hexagonal TaNbN2 (P-62m), neutral Ta vacancy defect (site 2 of 2), 36 atoms per supercell; DFT (r2SCAN); density of states within about 0.4 eV of the Fermi level 0.177 states/eV per atom
tetragonal Nb5Mo3 (P4/mmm), neutral Nb vacancy defect (site 2 of 3), 32 atoms per supercell; DFT-PBEsol; density of states within about 0.4 eV of the Fermi level 0.905 states/eV per atom